DFT results

Calculations on the band of the Si-O stretch of OH bonded to Si (mixed with the motion of the slab's own bonds; the higher in wavenumber of 2 such; 2 modes per cell) at the reacting site after the step O-SiMe3* + SiH2Cl2 → O-SiH2Cl* + SiMe3Cl (earlier: SiMe3(NMe2) binds at O-H and loses NMe2 as HNMe2) on OH-terminated α-cristobalite SiO2(101) with 4.9 single Si-OH groups per nm² (supercell cross-section 1.6 nm²) with rev-vdW-DF2 (remark: the product may have lower forms) yield an average length of the stretching bonds of 1.639 angstrom.
Calculations on the band of the C-C stretch of CH3 bonded to C (mixed with the rock of CH3 bonded to C; the 2nd highest in wavenumber of 3 such; one mode per cell) at the reacting site before the step O-H* + O-SiH2(NHtBu)* → (O)2SiH2* + tBuNH2 (earlier: SiH2(NHtBu)2 binds at O-H and loses NHtBu as tBuNH2) on a-InGaZnO4 with 6.9 surface OH sites per nm² (supercell cross-section 1.2 nm²) with r2SCAN+rVV10 (remark: one small patch, and a learned potential made the glass) yield an average length of the stretching bonds of 1.532 angstrom, a longitudinal Cartesian force constant between the bonded atoms of 16.3 eV/Å² and a contribution of the assigned motion to the band of 46 %.
Calculations on the band of the Ge-H stretch of GeH bonded to three Ge (one mode per cell) at the reacting site after the step AsH3(g) → AsH2* + H* (at the two atoms of one dimer (bare Ge and bare Ge)) on clean Si(001)-2×1, with its top two layers of Ge (supercell cross-section 2.4 nm²) with rev-vdW-DF2 (remark: the product may have lower forms) yield an average length of the stretching bonds of 1.555 angstrom.
Calculations on the band of the antisymmetric N-H stretch of weakly hydrogen-bonded NH2 bonded to Si (one mode per cell) at the reacting site after the step N-H* + Hf(NEtMe)4 → N-Hf(NEtMe)3* + HNEtMe on β-Si3N4(0001) with 6.0 NH2/nm² and 6.0 NH/nm² (supercell cross-section 1.5 nm²) with rev-vdW-DF2 (remark: the product may have lower forms) yield an average length of the stretching bonds of 1.021 angstrom.
With rev-vdW-DF2, we obtain for the band of the Mo-Cl stretch of Cl bonded to Mo (mixed with the Hf-O stretch of O bonded to Hf and Mo; one mode per cell) at the reacting site before the step O-MoO2Cl* + H2O → O-MoO2(OH)* + HCl (earlier: MoO2Cl2 binds at O-H and loses Cl as HCl) on HfO2(-111) (monoclinic, hydroxylated, terminal OH 2.3/nm², bridging OH 2.3/nm²) (supercell cross-section 1.3 nm²) an average length of the stretching bonds of 2.274 angstrom.
With DFT (PBEsol), we obtain for the band of the symmetric Pt-C stretch of CH3 bonded to Pt (one mode per cell) at the reacting site after the step Pt(MeCp)Me3 → C9H15Pt* + H* (Pt(MeCp)Me3 dissociates at a C-H bond of the ring's methyl) on Ir(111) + 1/4 ML O (fcc hollows, 2×2) (supercell cross-section 1.0 nm²) (remark: the product may have lower forms) an average length of the stretching bonds of 2.046 angstrom.
With rev-vdW-DF2, we obtain for the band of the antisymmetric Hf-O stretch of O bonded to Hf and Zr (mixed with the Zr-O stretch of O bonded to Hf and Zr; antisymmetric Zr-O stretch of O bonded to Hf and three Zr; 2 modes per cell) at the reacting site after the step O-H* + O-HfCl3* → (O)2HfCl2* + HCl (earlier: HfCl4 binds at O-H and loses Cl as HCl) on hydroxylated m-ZrO2(-111) with 4.5 bridging OH/nm² (supercell cross-section 1.3 nm²) (remark: the product may have lower forms) an average length of the stretching bonds of 1.994 angstrom.
With r2SCAN+rVV10, we obtain for the band of the Rh-C stretch of C bonded to Ni, O and Rh (mixed with the skeletal bend at Ni bonded to three C and three Rh; one mode per cell) at the reacting site after the step Ni(CO)4 → Ni(CO)3* + CO* on adsorbate-free Rh(111) (supercell cross-section 1.0 nm²) (remark: the product may have lower forms) an average length of the stretching bonds of 1.933 angstrom, a longitudinal Cartesian force constant between the bonded atoms of 7.3 eV/Å² and a contribution of the assigned motion to the band of 45 %.
Calculations on the band of the O-H stretch of OH bonded to three La (the higher in wavenumber of 2 such; 3 modes per cell) at the reacting site before the step O-H* + MoO2Cl2 → O-MoO2Cl* + HCl on hydroxylated h-La2O3(0001) (10.0 OH nm⁻²) (supercell cross-section 1.2 nm²) with rev-vdW-DF2 (remark: one of several forms of this termination) yield an average length of the stretching bonds of 0.971 angstrom.
Calculations on the band of the O-H stretch of weakly hydrogen-bonded OH bonded to Al (3 modes per cell) at the reacting site before the step O-H* + SiMe3(NMe2) → O-SiMe3* + HNMe2 on OH/H-terminated AlN(10-10) (one OH on each surface Al, one H on each surface N) (supercell cross-section 0.9 nm²) with rev-vdW-DF2 yield an average length of the stretching bonds of 0.976 angstrom.
With r2SCAN+rVV10, we obtain for the band of the Cu-O stretch of O bonded to C and Cu (mixed with the skeletal bend at C bonded to two C and O; one mode per cell) at the reacting site after the step Cu(acac)2 → Cu(acac)* + acac* on adsorbate-free Ru(0001) (supercell cross-section 1.0 nm²) (remark: the product may have lower forms) an average length of the stretching bonds of 1.901 angstrom, a longitudinal Cartesian force constant between the bonded atoms of 6.6 eV/Å² and a contribution of the assigned motion to the band of 22 %.
Calculations on the band of the Si-Si stretch of SiH2 bonded to C and Si (mixed with the motion of the slab's own bonds; one mode per cell) at the reacting site after the step SiH3CH3(g) → SiH2CH3* + H* (at the two atoms of one dimer (bare Si and bare Si)) on clean Si0.5Ge0.5(001)(2×1) (supercell cross-section 2.5 nm²) with DFT (PBEsol) (remark: the product may have lower forms) yield an average length of the stretching bonds of 2.343 angstrom.
With DFT (PBEsol), we obtain for the band of the Al-O stretch of OH bonded to two Al and Hf (mixed with the Hf-O stretch of OH bonded to Hf; one mode per cell) at the reacting site after the step O-HfCl3* + H2O → O-HfCl2(OH)* + HCl (earlier: HfCl4 binds at O-H and loses Cl as HCl) on hydroxyl-covered (0001) face of alpha-Al2O3 with 15.3 bridged OH groups/nm² (supercell cross-section 1.4 nm²) (remark: the product may have lower forms) an average length of the stretching bonds of 1.864 angstrom.